Simulation summary

1. SrPd<sub>3</sub>Ge (space group Imma, #74): r²SCAN absorption of a small sphere in water (400 to 700 nm) 18 μm²/μm³, absorption of a small sphere in water (700 to 1350 nm) 7.8 μm²/μm³